Calculated properties

gas-phase reaction Al(CH3CH(CH3)O)(CH3)2 + Si(OH)(CH3)(OSiH3)2 → Al(OSi(CH3)(OSiH3)2)(CH3CH(CH3)O)(CH3) + CH4, second reactant: a molecular model of a silanol beside a methyl; surface modeled: a low-k organosilicate; ωB97M-V//ωB97X-D3(BJ) (remark: not checked against measurements; the new group bends back onto the metal, which a surface may not allow); reaction enthalpy ΔHr (298 K): -181.9 kJ/mol; free enthalpy of reaction ΔrG at 100 °C and 1 bar: -139.4 kJ/mol; free enthalpy of reaction ΔrG at 200 °C and 1 bar: -128.7 kJ/mol; free enthalpy of reaction ΔrG at 300 °C and 1 bar: -118.0 kJ/mol; free enthalpy of reaction ΔrG at 400 °C and 1 bar: -107.3 kJ/mol
amorphous In-Ga oxide (In:Ga = 1:1), O atom (bonded to 2 In and 1 Ga; 2.74 Å from the defect) at interstitial H (charge -1; as H on metal; nearest metals Ga at 1.6 Å, Ga at 2.5 Å, Ga at 2.5 Å, In at 2.9 Å and Ga at 3.2 Å); r²SCAN (remark: not checked against measurements; a learned potential made the glass; usually not the lowest form at this charge; without the cell's charged background, about 0.2 eV higher per unit of positive charge; with the core hole its sign may differ); O 1s BE shift (initial state only) vs. mean O BE of the defect-free film: -0.18 eV; O 1s binding energy shift in the initial-state approximation, relative to the same atom without the defect: 0.19 eV
HfZrO4 (P-1), interstitial W, an ordered alloy; HSE; nearest-neighbour W–O distance, charge state +6: 1.86 Å; nearest-neighbour W–O distance, charge state +5: 1.90 Å; nearest-neighbour W–O distance, charge state +4: 1.95 Å; nearest-neighbour W–O distance, charge state +3: 2.04 Å; nearest-neighbour W–O distance, charge state +2: 2.04 Å; nearest-neighbour W–O distance, charge state +1: 2.09 Å
clean Si(001)-(2×1) with one Ge atom in the nearest equivalent top-layer site not bonded to the reaction site, reaction SiH3CH3(g) → SiH2CH3* + H* (dissociative adsorption) at the two atoms of one dimer (bare Si and bare Si), slab model with a 2.36 nm² lateral cell; r²SCAN+rVV10 (remark: this method missed its lab check on barriers); activation energy from the adsorbed state: 0.36 eV; relative energy of the transition state (zero = separated reactants): -0.30 eV; reverse activation energy: 2.02 eV; effective energy barrier (largest climb from any state to any later state on the path): 0.36 eV
Al(CH3CH(CH2)CH3)2(CH3O) adsorbed on Al-terminated Al3Ta(110); r²SCAN+rVV10//rev-vdW-DF2 (remark: the same calculation in rev-vdW-DF2 missed its lab check; a bond is so stretched that an adsorbate may be little more than its pieces; some starts fell apart, so it may be short-lived); E_ads (negative if bound): -2.55 eV; formation energy taking Al(s), CH₄(g), H₂O(g) and H₂(g) as the reference states: 3.75 eV
fcc Rh Σ9 (221)[11̄0] symmetrical tilt grain boundary with Co impurity, A = 0.87 nm² per solute; r²SCAN (remark: only its sign was checked against measurements; the host has moments that may be an artifact); solute-induced change in the work of separation per solute atom in the Rice-Wang model, lowest-energy site on either fracture surface (negative = embrittling): -0.21 eV; work of separation with solute minus that without, per area (solute at the most stable site of either fracture surface): -0.04 J/m^2
methylated amorphous SiO₂ with 2.8 Si-CH₃/nm² and 1.4 OH/nm² (model of SiOCH), reaction Ru(PhEt)(Et-chd) → Ru(PhEt)* + Et-chd (Ru(PhEt)(Et-chd) = (1-ethyl-1,4-cyclohexadiene)(ethylbenzene)ruthenium) at a full inhibitor layer of bis(dimethylamino)dimethylsilane (bound by SiMe2(NMe2)2 + H* → SiC4H12N* + C2H7N; 0.7 per nm²), 1.45 nm² of surface per supercell; optB88-vdW//r²SCAN+rVV10 (remark: not checked against measurements; a spectator ligand has slipped on or left its metal; one patch of a glass that a learned potential made; the slab may have a lower form); net reaction energy with reactants and products at infinite separation: 3.09 eV
a shorted capacitor of wurtzite Al0.67Sc0.33N (0001) between Cu(111) electrodes, 8 cation planes thick, ordered alloy with zigzag chains of the rarer cation, fcc Cu strained to fit the film, abrupt single-domain model; LDA on r²SCAN+rVV10 geometries (remark: the same calculation in HSE06 missed its lab check); Φn (P pointing away from the interface): 1.35 eV; φBn at the interface where P points from the film into the electrode: 1.06 eV; p-type SBH (polarization away from the interface): 1.35 eV; EF − EV at the interface that the polarisation points towards: 1.65 eV
alpha-quartz GeO₂ (P3₁21), oxygen divacancy (VO–VO), charge +1, spin 1/2, about C1 symmetry, nucleus: O with 2 Ge at 1.73 to 1.78 Å, 1.78 Å from the atom with the most spin, the higher in isotropic coupling's size of 2 such; r²SCAN on HSE06 geometries (remark: this charge is never the stable one; in a test radical the isotropic part was over 25% off the all-electron value); isotropic part of the ¹⁷O hyperfine tensor: -74.2 MHz; b(¹⁷O) in A∥ = a + 2b: -8.58 MHz
clean TiN(100), surface N atom (bonded to 5 Ti, and to Si of the adsorbate; level with the adsorbate-free surface's top heavy atom) beside intact adsorbed SiF4, adsorbed at a surface density of 0.86 × 10¹⁴ per cm²; r²SCAN on r²SCAN+rVV10 geometries; ground-state partial charge on N from Bader analysis: -2.05 e; Bader charge on core-ionised N, counting the hole's positive charge: -1.63 e
cleavage of the Ge–Ge bond in the Ge cluster model GeH₂(OH)-GeH₃ by aqueous HF₂⁻, reactants plus 3 explicit H2O, etchant conc. 1 M, direct non-adduct route; ωB97M-V/SMD//B3LYP-D4 (remark: this method missed its lab check; the vibrations don't confirm a saddle; ωB97M-V's barriers for Ge and SiGe are far above those from measured etch rates); activation free energy at 25 °C (largest rise from the reactants or any earlier minimum): 122.4 kJ/mol; log10 of the Eyring rate constant per bond (s⁻¹) at 25 °C and 1 M etchant: -8.6; log10 of the dilute-limit bimolecular TST rate constant per bond in M⁻¹ s⁻¹ at 25 °C: -8.6
interstitial O in amorphous InGaZnO4 of low density (4.75 g/cm³), charge 0, as a peroxide ion, with O bonded to Ga at 1.91 Å, Zn at 2.03 Å, and O bonded to Ga at 1.89 Å, Zn at 2.20 Å; r²SCAN (remark: a learned potential made the glass); O–O bond distance: 1.468 Å; highest harmonic vibrational frequency of the defect atoms (host fixed): 928 cm⁻¹; mean Bader charge on those oxygen atoms: -0.70 e